B8 BaO
functional: AFQMC on cohesion (with the RPA's size correction)
cohesive energy by AFQMC: 5.082 eV per atom
share of the cohesive energy that comes from correlation: 41 %
observed: BaO (Fm-3m): cohesive energy = 5.09 eV per atom

AlTlO2 in Fd-3m
functional: AFQMC on cohesion (with the RPA's size correction)
cohesive energy by AFQMC: 5.14 eV per atom
share of the cohesive energy that comes from correlation: 35.5 %

Ba3(AsO4)2 in R-3m
functional: AFQMC on cohesion (with the RPA's size correction)
cohesive energy by AFQMC: 5.18 eV per atom
share of the cohesive energy that comes from correlation: 42 %

WNa2O4 in Fd-3m
functional: AFQMC on cohesion (with the RPA's size correction)
cohesive energy by AFQMC: 5.429 eV per atom
share of the cohesive energy that comes from correlation: 44 %

BaZnF4 in Cmc21
functional: AFQMC on cohesion (with the RPA's size correction)
cohesive energy by AFQMC: 4.511 eV per atom
share of the cohesive energy that comes from correlation: 26 %

LiTeO2Br in P2_1/m
functional: AFQMC on cohesion (with the RPA's size correction)
cohesive energy by AFQMC: 3.52 eV per atom
share of the cohesive energy that comes from correlation: 55 %

PbBaO2 in C2/c
functional: AFQMC on cohesion (with the RPA's size correction)
cohesive energy by AFQMC: 4.721 eV per atom
share of the cohesive energy that comes from correlation: 48 %

BiNaO2 in C2/c
functional: AFQMC on cohesion (with the RPA's size correction)
cohesive energy by AFQMC: 3.763 eV per atom
share of the cohesive energy that comes from correlation: 58 %

AgSrTeF in P4/nmm
functional: AFQMC on cohesion (with the RPA's size correction)
cohesive energy by AFQMC: 4.053 eV per atom
share of the cohesive energy that comes from correlation: 34 %

SnMg2SiP4 in I-4
functional: AFQMC on cohesion (with the RPA's size correction)
cohesive energy by AFQMC: 3.643 eV per atom
share of the cohesive energy that comes from correlation: 44 %

Ag2ZnSnS4 in I-42m
functional: AFQMC on cohesion (with the RPA's size correction)
cohesive energy by AFQMC: 3.323 eV per atom
share of the cohesive energy that comes from correlation: 46 %

KBiTe2 in R-3m
functional: AFQMC on cohesion (with the RPA's size correction)
cohesive energy by AFQMC: 2.763 eV per atom
share of the cohesive energy that comes from correlation: 63 %

SnBaTeO6 in P312
functional: AFQMC on cohesion (with the RPA's size correction)
cohesive energy by AFQMC: 4.65 eV per atom
share of the cohesive energy that comes from correlation: 48.2 %

matlockite-type SrClF
functional: AFQMC on cohesion (with the RPA's size correction)
cohesive energy by AFQMC: 4.907 eV per atom
share of the cohesive energy that comes from correlation: 23 %

AlSiSe in R-3m
functional: AFQMC on cohesion (with the RPA's size correction)
cohesive energy by AFQMC: 4.27 eV per atom
share of the cohesive energy that comes from correlation: 36 %

CaNaP in P-62m
functional: AFQMC on cohesion (with the RPA's size correction)
cohesive energy by AFQMC: 3.05 eV per atom
share of the cohesive energy that comes from correlation: 41 %

Li2Mg3Si2 in R3m
functional: AFQMC on cohesion (with the RPA's size correction)
cohesive energy by AFQMC: 2.74 eV per atom
share of the cohesive energy that comes from correlation: 43 %

CdLiRbO2 in C2/m
functional: AFQMC on cohesion (with the RPA's size correction)
cohesive energy by AFQMC: 3.29 eV per atom
share of the cohesive energy that comes from correlation: 48 %

ordered Ba0.5Sr0.5O in R-3m
functional: AFQMC on cohesion (with the RPA's size correction)
cohesive energy by AFQMC: 5.122 eV per atom
share of the cohesive energy that comes from correlation: 38 %

AlAsO4 in I-4
functional: AFQMC on cohesion (with the RPA's size correction)
cohesive energy by AFQMC: 5.18 eV per atom
share of the cohesive energy that comes from correlation: 39.1 %

SbSiSe in C2/m
functional: AFQMC on cohesion (with the RPA's size correction)
cohesive energy by AFQMC: 3.582 eV per atom
share of the cohesive energy that comes from correlation: 55 %

CaLiP in Pnma
functional: AFQMC on cohesion (with the RPA's size correction)
cohesive energy by AFQMC: 3.48 eV per atom
share of the cohesive energy that comes from correlation: 37.9 %

ZnO
functional: AFQMC on cohesion (with the RPA's size correction)
cohesive energy by AFQMC: 3.803 eV per atom
share of the cohesive energy that comes from correlation: 40 %
observed: cohesive energy = 728.18 kJ/mol (standard enthalpy of atomisation at 298 K)

SrBaNBr in R3m
functional: AFQMC on cohesion (with the RPA's size correction)
cohesive energy by AFQMC: 3.889 eV per atom
share of the cohesive energy that comes from correlation: 43 %

ZrCaN2 in I4_1/amd
functional: AFQMC on cohesion (with the RPA's size correction)
cohesive energy by AFQMC: 6.017 eV per atom
share of the cohesive energy that comes from correlation: 42 %

SnLi2N2 in P-3m1
functional: AFQMC on cohesion (with the RPA's size correction)
cohesive energy by AFQMC: 3.66 eV per atom
share of the cohesive energy that comes from correlation: 54 %

Ga2SiS in I-42d
functional: AFQMC on cohesion (with the RPA's size correction)
cohesive energy by AFQMC: 3.75 eV per atom
share of the cohesive energy that comes from correlation: 42 %